{"compound": "gas-phase ligand exchange NiCl2 + Si(CH3)3(N(CH3)2) → Ni(N(CH3)2)Cl + SiCl(CH3)3", "method": "ωB97M-V//ωB97X-D3(BJ)", "remark": "not checked against measurements", "activation enthalpy at 298 K (from separated reactants, triplet path) [kJ/mol]": 24.7}
{"compound": "gas-phase protolysis Al(CH₃CH(CH₃)O)(CH₃)Cl + HCl → Al(CH₃CH(CH₃)O)Cl₂ + CH₄", "method": "PBE0-D3(BJ)//ωB97X-D3(BJ)", "remark": "the same calculation in ωB97M-V missed its lab check on activation energies", "activation enthalpy at 298 K (from separated reactants, singlet path) [kJ/mol]": 2.1}
{"compound": "the gas-phase abstraction Cu(dmap)2 + CH3 → Cu(CH3N(CH3)CHCH(CH3)O)(dmap) + CH4", "system": "dmap: 1-dimethylamino-2-propoxide", "method": "r2SCAN-D4//ωB97X-D3(BJ)", "remark": "the same calculation in ωB97M-V missed its lab check on activation energies", "activation enthalpy at 298 K (from separated reactants, singlet path) [kJ/mol]": 101.1}
{"compound": "O-transfer channel of the gas-phase Mo(CH₂CHCHCH₂)₂ + N₂O reaction leading to MoO(CH₂CHCHCH₂)₂ + N₂", "method": "PW6B95-D3(BJ)//ωB97X-D3(BJ)", "remark": "the same calculation in ωB97M-V missed its lab check on activation energies; a far lower saddle may exist", "activation enthalpy at 298 K (from separated reactants, singlet path) [kJ/mol]": -21.4}
{"compound": "abstraction Ta(CH₃)₃Cl₂(g) + Cl(g) → Ta(CH₂)(CH₃)₂Cl₂(g) + HCl(g)", "method": "r2SCAN-D4//ωB97X-D3(BJ)", "remark": "the same calculation in ωB97M-V missed its lab check on activation energies; the saddle lies below the separated products", "activation enthalpy at 298 K (from separated reactants, doublet path) [kJ/mol]": -54.1}
{"compound": "gas-phase reaction Ru(CH₂CHCH₂)₂(cod) + SiH₂Cl₂ → Ru(CH₂CHCH₂)Cl(cod) + SiH₂ClCH₂CHCH₂", "system": "cod: 1,5-cyclooctadiene", "method": "ωB97M-V//ωB97X-D3(BJ)", "remark": "not checked against measurements; part of the path wasn't followed, so the barrier may be higher", "activation enthalpy at 298 K (from separated reactants, singlet path) [kJ/mol]": 135.2}
{"compound": "gas-phase reaction of copper N,N'-dimethylacetamidinate, Cu(Me-amd), with atomic chlorine to form Cu(CH₃NC(CH₂)NCH₃) and HCl", "system": "Me-amd: N,N'-dimethylacetamidinate", "method": "ωB97M-V//ωB97X-D3(BJ)", "remark": "this method missed its lab check on activation energies", "activation enthalpy at 298 K (from separated reactants, doublet path) [kJ/mol]": -13.1}
{"compound": "gas-phase silylation TaH3Cp2 + SiH4 → TaH3(SiH3)Cp + CpH", "method": "ωB97M-V//ωB97X-D3(BJ)", "remark": "not checked against measurements; the saddle lies below the separated products", "activation enthalpy at 298 K (from separated reactants, singlet path) [kJ/mol]": 207.4}
{"compound": "vapor-phase conversion of SiH(CH₃)₃ and SiH₃N(CH₃)₂ into SiH(CH₃)₂(N(CH₃)₂) and SiH₃CH₃ via exchange of ligands", "method": "CCSD(T)//ωB97X-D3(BJ)", "remark": "not checked against measurements", "activation enthalpy at 298 K (from separated reactants, singlet path) [kJ/mol]": 186.7}
{"compound": "gas-phase reaction NbCl₄F + HF → NbCl₃F₂ + HCl", "method": "r2SCAN-D4//ωB97X-D3(BJ)", "remark": "the same calculation in ωB97M-V missed its lab check on activation energies", "activation enthalpy at 298 K (from separated reactants, singlet path) [kJ/mol]": -14.7}
{"compound": "gas-phase reaction Ta(CH₃)₃ClI + HI → Ta(CH₃)₃I₂ + HCl", "method": "CCSD(T)//ωB97X-D3(BJ)", "remark": "the same calculation in ωB97M-V missed its lab check on activation energies; its basis overbinds saddles with such heavy atoms, so the barrier is probably too low", "activation enthalpy at 298 K (from separated reactants, singlet path) [kJ/mol]": 50.7}
{"compound": "gas-phase protolysis Pt(CH3O)(CH3)(cod) + CH3OH → Pt(CH3O)2(cod) + CH4", "system": "cod: 1,5-cyclooctadiene", "method": "ωB97M-V//ωB97X-D3(BJ)", "remark": "this method missed its lab check on activation energies", "activation enthalpy at 298 K (from separated reactants, singlet path) [kJ/mol]": 159.9}
{"compound": "gas-phase abstraction Rh(EtCp)(cod) + OH → Rh(cyclo[C(CH2CH2)CHCHCHCH])(cod) + H2O", "system": "cod: 1,5-cyclooctadiene", "method": "ωB97M-V//ωB97X-D3(BJ)", "remark": "this method missed its lab check on activation energies", "activation enthalpy at 298 K (from separated reactants, doublet path) [kJ/mol]": 3.9}
{"compound": "the gas-phase abstraction Mo((CH3)3CN)2(N(CH3)2)2 + OH → Mo(CH3C(CH2)(CH3)N)((CH3)3CN)(N(CH3)2)2 + H2O", "method": "PBE0-D3(BJ)//ωB97X-D3(BJ)", "remark": "the same calculation in ωB97M-V missed its lab check on activation energies", "activation enthalpy at 298 K (from separated reactants, doublet path) [kJ/mol]": -30.6}
{"compound": "gas-phase reaction SiF₄ + HN(CH₃)₂ → SiF₃N(CH₃)₂ + HF", "method": "r2SCAN-D4//ωB97X-D3(BJ)", "remark": "the same calculation in ωB97M-V missed its lab check on activation energies", "activation enthalpy at 298 K (from separated reactants, singlet path) [kJ/mol]": 73.5}
{"compound": "gas-phase reaction ZrClI₃ + HI → ZrI₄ + HCl", "method": "r2SCAN-D4//ωB97X-D3(BJ)", "remark": "the same calculation in ωB97M-V missed its lab check on activation energies", "activation enthalpy at 298 K (from separated reactants, singlet path) [kJ/mol]": 24.7}
{"compound": "the gas-phase ligand exchange SiF4 + SiCl4 → SiClF3 + SiCl3F", "method": "PBE0-D3(BJ)//ωB97X-D3(BJ)", "remark": "not checked against measurements", "activation enthalpy at 298 K (from separated reactants, singlet path) [kJ/mol]": 168.6}
{"compound": "the gas-phase ligand exchange SiHCl2CH2CH3 + Zn(C2H5)2 → SiCl2(CH2CH3)2 + ZnH(C2H5)", "method": "PW6B95-D3(BJ)//ωB97X-D3(BJ)", "remark": "not checked against measurements", "activation enthalpy at 298 K (from separated reactants, singlet path) [kJ/mol]": 100.2}
{"compound": "the gas-phase ligand exchange In(C2H5)F2 + Zn(C2H5)2 → In(C2H5)2F + Zn(C2H5)F", "method": "PW6B95-D3(BJ)//ωB97X-D3(BJ)", "remark": "not checked against measurements; the saddle lies below the separated products", "activation enthalpy at 298 K (from separated reactants, singlet path) [kJ/mol]": -52.4}
{"compound": "the gas-phase ligand exchange Ta(CH3)3Cl2 + SiCl(CH3)3 → Ta(CH3)2Cl3 + Si(CH3)4", "method": "ωB97M-V//ωB97X-D3(BJ)", "remark": "not checked against measurements", "activation enthalpy at 298 K (from separated reactants, singlet path) [kJ/mol]": 158.2}
{"compound": "the gas-phase silylation MoHCp(CO)3 + SiH4 → MoH(SiH3)(CO)3 + CpH", "method": "PBE0-D3(BJ)//ωB97X-D3(BJ)", "remark": "not checked against measurements; the saddle lies below the separated products; a lower saddle may exist", "activation enthalpy at 298 K (from separated reactants, singlet path) [kJ/mol]": 196.3}
{"compound": "gas-phase ligand exchange Mo(CH2CHCH2)Cp(CO)2 + Al(C2H5)3 → Mo(C2H5)Cp(CO)2 + Al(CH2CHCH2)(C2H5)2", "method": "r2SCAN-D4//ωB97X-D3(BJ)", "remark": "not checked against measurements", "activation enthalpy at 298 K (from separated reactants, singlet path) [kJ/mol]": 97.6}
{"compound": "gas-phase protolysis MoO2(acac)2 + CH3OH → MoO2(CH3O)(acac) + Hacac", "system": "Hacac: acetylacetone (enol), acac: acetylacetonate", "method": "r2SCAN-D4//ωB97X-D3(BJ)", "remark": "the same calculation in ωB97M-V missed its lab check on activation energies; the saddle lies below the separated products", "activation enthalpy at 298 K (from separated reactants, singlet path) [kJ/mol]": -25.0}
{"compound": "gas-phase protolysis Ir(acac)3 + HI → Ir(acac)2I + Hacac", "system": "Hacac: acetylacetone (enol), acac: acetylacetonate", "method": "PW6B95-D3(BJ)//ωB97X-D3(BJ)", "remark": "the same calculation in ωB97M-V missed its lab check on activation energies", "activation enthalpy at 298 K (from separated reactants, singlet path) [kJ/mol]": 88.6}